Calculated properties

Within r2SCAN meta-GGA, a beryllium–oxygen divacancy in wurtzite BeO [P63mc] (charge -2, atom: Be with 3 O at 1.69 to 1.71 Å, 1.5 Å from the defect) (remark: leaves out electrons in basins with no nucleus) is found to have a QTAIM atomic charge of Be in the ground state of 1.35 e and a Δq_Bader(Be) relative to the pristine bulk of -0.37 e.
Within optB88-vdW on rev-vdW-DF2 geometries, an ordered monolayer of the thiol C6H6S (R-SH → RS* + H*, R = phenyl, H* on a surface anion) on clean monoclinic HfO2(001) (2.53 molecules per nm², 2 per cell) (remark: this kind of calculation missed its lab check; such changes were mostly too negative; includes a rearrangement of the surface) is found to have a work function shift relative to the uncoated surface, from the vacuum potential step in the absence of band bending of -0.71 eV.
The exchange of a solute In atom with a neighboring W vacancy in W [Im-3m] (2.74 Å jump with fractional vector 0.5, 0.5, 0.5) was studied in DFT (PBEsol) (remark: not checked against measurements), where its migration barrier equals 0.44 eV.
The reaction Hf-O-H* + ZnEt2 → Hf-O-ZnEt* + C2H6 (next cycle's ligand exchange; following O-H* + HfCl4 → O-HfCl3* + HCl and then O-HfCl3* + H2O → O-HfCl2(OH)* + HCl and then O-HfCl2(OH)* + H2O → O-HfCl(OH)2* + HCl and then O-HfCl(OH)2* + H2O → O-Hf(OH)3* + HCl; the grafted Hf is bonded to one O and one OH of the surface) on α-cristobalite SiO2(101) with 4.9 single silanols per nm² (1.63 nm² cell) was studied in r²SCAN+rVV10, where its transition-state Bader charge of the reacting O atom equals -1.27 e, its transition-state Bader charge of the reacting H atom equals 0.42 e, its transition-state Bader charge of the reacting Zn atom equals 0.96 e and its transition-state Bader charge of the reacting C atom equals -0.38 e.
Interstitial oxygen in sapphire (Al2O3) (charge +1, spin 1/2, about C1 symmetry, nucleus: O with 4 Al at 1.87 to 2.03 Å, 3.47 Å from the atom with the most spin) was studied in HSE06 hybrid DFT, where its a_iso(¹⁷O) equals -6.26 MHz, its electron–nuclear dipolar coupling constant T for ¹⁷O (A∥ = A_iso + 2T) equals -3.69 MHz, its ¹⁷O quadrupole coupling constant equals 2.29 MHz, its asymmetry parameter η equals 0.74, its local spin population from Voronoi analysis equals 0.020 electrons and its local s-channel spin population (PAW-sphere projection) equals 0.001 electrons.
Within ωB97M-V without VV10//ωB97X-D3(BJ), gaseous NS (name: nitrogen monosulfide) is found to have a μ of 1.90 D.
A sodium interstitial defect in CaF2 [Fm-3m] was studied in DD-RSH-CAM (remark: a lower state may be missing; the carriers may be the host's own; the host's gap may be too wide; this method missed its lab check), where its (+/0) defect level above the top of the valence band equals 11.99 eV and its (+/0) defect level below the bottom of the conduction band equals 1.35 eV.
Within RPBE//rev-vdW-DF2, SiH2CH3 on Co(0001) (remark: the same calculation in rev-vdW-DF2 missed its lab check) is found to have a formation energy relative to CH4(g), SiH4(g) and H2(g) of -0.66 eV.
the aqueous cleavage of the Ta-N bond of TaO(OH)2-NHTaO(OH)2 (a cluster model of the oxidised surface of a nitride of Ta) by HO2⁻ (keeping its O-O bond) (3 further explicit waters, etchant at 1 mol/L, a path on which the metal first binds the new group) was studied in r²SCAN-D4/SMD//B3LYP-D4 (remark: this method missed its lab check; a lower path may exist; the metal has fewer neighbors than in many solids, so may react far more easily than its film; the metal may hold too few waters; ωB97M-V's barriers on metals are below measured ones; forms with a further bridge, which can be much lower, were left out), where its Gibbs free energy barrier at 25 °C (largest rise from the reactants or any preceding minimum, including off-path minima) equals 55.8 kJ mol⁻¹ and its common logarithm of the transition-state theory (TST) rate per bond per second in 1 molar etchant at 25 °C equals 3.0.
The removal of one surface atom as Cu(g) on S-adsorbed Cu(110) (θ = 8.4 S/nm², initially adsorbate-free surface) (0.72 nm² cell) was studied in r²SCAN+rVV10 (remark: not checked against measurements; a rebuilt layer, which a real surface needn't reach; an upper bound), where its removal energy at the easiest site found, with any ligands taken from the surface equals 4.45 eV.
Within r2SCAN meta-GGA, the Σ83 (735)[11-2] symmetric tilt grain boundary in fcc Au (remark: this method missed its lab check) is found to have a γ_GB of 0.378 J m-2 and an areal excess volume of 0.35 angstrom.
F-43m 3C-SiC with As impurities filling 6.25% of the C sites (N_As = 3.0×10²¹ cm⁻³) (periodic array of neutral dopants, at the undoped r2SCAN lattice, no spin-orbit coupling) was studied in r2SCAN meta-GGA (remark: not checked against measurements), where its valence band edge shift due to doping (lowest split component) equals -0.948 eV, its share of the valence-band-edge spectral weight in the lowest split level equals 13 %, its doping-induced shift of the second-lowest sublevel of the split valence band edge equals 0.136 eV and its spectral weight in the next-to-lowest level arising from valence band edge splitting equals 84 %.
the dissociation of adsorbed Al(C2H5)Cl into adsorbed Al(C2H5) and Cl on the Al/Ir-terminated IrAl(110) surface was studied in harmonic transition-state theory on RPBE//rev-vdW-DF2, where its log10 of the forward rate constant in s⁻¹ at 200 °C equals 10.4, its log10 of the forward rate constant in s⁻¹ at 300 °C equals 10.8, its log10 of the forward rate constant in s⁻¹ at 400 °C equals 11.1 and its log10 of the reverse rate constant in s⁻¹ at 300 °C, per site at unit coverages equals 11.4.
the gas-phase reaction Al(NHtBu)3 → Al(NH2)(NHtBu)2 + Me2C=CH2 was studied in CCSD(T)//PBE0-D3(BJ) (remark: not checked against measurements), where its ΔH_rxn at 298 K equals 54.3 kJ mol⁻¹.
the F_O defect in a-In-Ga-Zn-O with a cation ratio of In:Ga:Zn = 4:2:3 (Fermi level at the conduction band minimum, against ½F2 and ½O2) was studied in HISS (remark: a learned potential made the glass; not checked against measurements; some of its traps are shallow in r2SCAN, and may ionise in a larger cell), where its standard deviation of the site-dependent formation energy for the charge state q = -1 equals 0.56 eV.
gaseous AlMe2(OAc) (name: (acetato)dimethylaluminium) was studied in ωB97X-D3(BJ), where its Hirshfeld partial charge on aluminum equals 0.55 e, its Hirshfeld group charge of each methyl ligand equals -0.19 e and its Hirshfeld charge on the acetato ligand equals -0.16 e.
the reaction Mo((CH3)3CN)(N(CH3)2)2* → Mo(N(CH3)2)2* + (CH3)3CN* on Si-terminated tetragonal MoSi2(112) was studied in rev-vdW-DF2 (remark: this method missed its lab check; the barrier may be far too high, as the path may not begin at the reactant's lowest pose), where its transition-state energy relative to the adsorbed reactant equals 0.95 eV.
PH3 on Al/Rh-terminated RhAl(110) was studied in detailed balance with unit sticking on rev-vdW-DF2 (remark: this method missed its lab check on binding energies), where its log₁₀ of the desorption rate coefficient in s⁻¹ at 200 °C equals -0.3, its log₁₀ of the desorption rate coefficient in s⁻¹ at 300 °C equals 2.4 and its log₁₀ of the desorption rate coefficient in s⁻¹ at 400 °C equals 4.3.
An ordered alloy with C on 1 of 8 As sites in GaAs [F-43m] (neutral Ga8As7C cell of symmetry F-43m) was studied in r2SCAN meta-GGA, where its mean lattice parameter ⟨a⟩ (host-cell basis) equals 5.530 angstrom and its misfit volume per C solute atom with respect to the pure host equals -26.3 Å³.
An O atom (bonded to 1 In, 2 Ga and 1 Zn; 3.25 Å from the defect) at an O vacancy holding one H (charge +1; as H on metal; the missing O was bonded to 2 In and 1 Zn; nearest metals In at 2.1 Å, In at 2.1 Å, Zn at 2.3 Å, Ga at 2.9 Å and Zn at 3.1 Å) in InGaZnO4 with an amorphous structure was studied in LAK on r²SCAN geometries (remark: such values missed their lab check; a learned potential made the glass; the structure isn't a minimum in HSE06), where its ¹⁷O C_Q equals -2.43 MHz.
the gas-phase dissociation EtCp → C7H8 (SMILES CCC1=CC=C[C]1) + H (parent molecule: ethylcyclopentadienyl radical) was studied in ωB97M-V//ωB97X-D3(BJ) (remark: not checked against measurements), where its bond strength (BDE, 0 K) equals 4.90 eV.
Within scalar-relativistic r²SCAN, the isolated neutral O–Si diatomic system (lowest electronic state found, spin-unrestricted) is found to have a net number of unpaired electrons at 0.35 Å of 2, a net number of unpaired electrons at 0.4 Å of 2, a net number of unpaired electrons at 0.45 Å of 2, a net number of unpaired electrons at 0.5 Å of 2, a net number of unpaired electrons at 0.6 Å of 2 and a net number of unpaired electrons at 0.7 Å of 2.
Within r²SCAN+rVV10, the RuO2(110)-supported Rh_6 cluster (bare support) (lowest form found, unreacted with the surface) (remark: this method missed its lab check; the slab's magnetism may be an artefact) is found to have an energy gain per atom on clustering of isolated adatoms (positive if clustering is favorable) of 1.12 eV, a dissociation energy for loss of one atom as an isolated adatom of 0.89 eV, a ΔE per atom relative to bulk metal of 1.42 eV, a binding energy per atom relative to free atoms (positive = bound) of 4.37 eV, a splitting energy into 4-atom + 2-atom adsorbed clusters of 1.63 eV and a splitting energy into 3-atom + 3-atom adsorbed clusters of 1.65 eV.
the gas-phase reaction Co(tfac)3 → Co(tfac)2 + tfac (tfac: trifluoroacetylacetonato) was studied in a collision-limit estimate on PBE0-D3(BJ) (remark: not checked against measurements; the functionals disagree widely), where its log10 k_∞ (s⁻¹), upper bound, 200 °C equals 5.4, its log10 k_∞ (s⁻¹), upper bound, 300 °C equals 8.5 and its log10 k_∞ (s⁻¹), upper bound, 400 °C equals 10.7.